Calculated properties

Li5AlO4 in Pbca, Ho on Li's site, site 8c at 0.17 0.62 0.61 | HSE (remark: further charges may be stable; 4f levels left out) | (2+/+) double donor level above the valence band: 5.05 eV | (2+/+) double donor level below the conduction band: 1.58 eV | (+/0) donor level above the valence band: 5.64 eV | (+/0) donor level below the conduction band: 0.99 eV
Ba1 O5 Pr2 Zn1 in I4/mcm, #140, (101)-oriented surface, top layer half a plane of O, then Pr | r²SCAN (remark: 4f levels left out) | calculated E_g,surf: 2.86 eV
Ca1 O5 Te2 in P21/c, #14, N atom occupying an O lattice site (NO), Wyckoff position 4e at (0.2, 0.52, 0.85) | HSE (remark: further charges may be stable) | (3+/2+) triple donor level above the valence band: 0.20 eV | (3+/2+) triple donor level below the conduction band: 4.51 eV | (2+/+) double donor level above the valence band: 1.09 eV | (2+/+) double donor level below the conduction band: 3.63 eV | (+/-) transition level above the valence band: 1.55 eV | (+/-) transition level below the conduction band: 3.16 eV
KAuS5 in Ibam, (110) surface, ending in 2 S over half a plane of K and S | r²SCAN | direction-averaged surface stress (tensile positive): 0.1 N/m
DyPS4 in I41/acd, Ni on Dy's site, site 8a at 0 0.25 0.38 | r2SCAN with HSE06 band edges | zero-phonon transition energy for electron capture by the q = 0 defect: 2.02 eV | reorganization energy for electron capture by the q = 0 defect: 0.69 eV | mean phonon energy ħω for electron capture at q = 0: 34 meV | S (Huang–Rhys, lower bound) for e⁻ capture at q = 0: 20.5 | classical nonradiative multiphonon (NMP) barrier for electron capture in charge state 0: 0.63 eV | peak photon energy emitted if electron capture by the 0 charge state is radiative: 1.33 eV
Cr1 O7 P2 Sr1 in P21/c, #14, (100)-oriented surface, top layer Sr, then O, from the bulk band edges | r2SCAN+U | EA: 0.50 eV
Mo1 Ru7 in P-6m2, #187, dilute Si solute | r²SCAN (remark: it replaces Ru) | solution energy referenced to the solute chemical potential at saturation: 0.70 eV | ΔV: -0.9 Å³ per solute atom
HgZn2Te3 in Cc, Sm on Hg's site, in the growth that favours it most | r2SCAN+rVV10 with HSE06 band edges (remark: further charges may be stable) | energy of defect formation with the Fermi level at the gap centre: 1.83 eV
Sn1 Sr2 in Pnma, #62, H interstitial defect (H_i), in the growth environment that most promotes this defect | r2SCAN with HSE06 band edges (remark: further charges may be stable) | defect formation energy ΔH_D,q (q = +1, E_F = E_V): 0.83 eV | defect formation energy ΔH_D,q (q = -1, E_F = E_V): 0.92 eV
CdSnxGe1−xAs2 (x = 0.9) in I-42d, #122, random alloy | r2SCAN+rVV10 | mean first-shell distance R for Sn–As pairs: 2.61 Å | mean first-shell distance R for Ge–As pairs: 2.45 Å
CoO2 (cobalt(IV) oxide) in P-3m1, #164 | r2SCAN+U+rVV10 | 1L electron affinity: 7.14 eV | vertical distance between the top and bottom atoms of a layer: 1.87 Å | bulk interlayer spacing: 4.35 Å | distance of closest approach between atoms of different layers: 2.96 Å
YScO3 in Ibca, Cl on O's site, site 16f at 0.12 0.11 0.16, in the growth that favours it most | r2SCAN with HSE06 band edges | energy of defect formation with the Fermi level at the gap centre: 0.01 eV